In the lab, BaTiO3 (P4mm) shows a = 4.01 Å and a density of 6.02 g/cm³ (perovskite).
Task: estimate the DFT-PBE result for tetragonal BaTiO3.
Answer: lattice constant a 3.991 Å, lattice constant c 4.219 Å, density 5.762 g/cm³ and mean distance to the nearest neighbour 2.090 Å

Measurements on Al2O3 (sapphire, R-3c) find a density of 3.98 g/cm³ (293 K).
Task: estimate the DFT-PBE result for Al2O3 (space group R3m).
Answer: lattice constant a 3.035 Å, lattice constant c 17.50 Å, density 3.639 g/cm³, mean distance to the nearest neighbour 1.883 Å, shortest distance from O to its first shell of neighbours 1.752 Å and longest distance from O to its first shell of neighbours 2.006 Å